Crystal	Symmetry	Method	Remark	Conduction-band effective mass [mₑ]
In1 O3 Sc1	Pmn21	rev-vdW-DF2	-	0.32
Ge1 Se5 Sr4	I4	LDA	doubtful	0.41
Al2 Bi1 Ga1 In3 P5	Cm	HSEsol	-	0.14
ScTaN2O	Pmc21	r²SCAN+D3(BJ)-ATM	-	0.76
F6 Hg1 Li2 Mg1	R3	r²SCAN	-	0.64
Br1 Cl4 I1 S1 Tl2	I4mm	PBEsol	-	0.39
Br2 I4 In1 Na2 Sc1	P-1	r²SCAN	doubtful	1.09
Sc2 Se3	R-3	LDA	-	1.03
AuGaSnS4	I-4	mBEEF	-	0.21
NaHgSbO4	I-4	HSE06	doubtful: it relaxed to a cell whose proportions differ from the given one's by over 8%	0.42
Al2 Ga1 In1 Sb4	P-42m	PBEsol	-	0.12
CdB2PbO6	R-3	LDA+U	-	0.49
Ba1 Bi1 O6 Sr1 Ta1	R3	PBEsol	-	0.61
Ag2 Br6 Ge1 Sn1	R3	r²SCAN	-	0.89
B2 Ba2 O6 Sr1	R-3m	LDA	-	0.53
Al2 B2 P3 Sb1	R3m	mTASK	-	0.34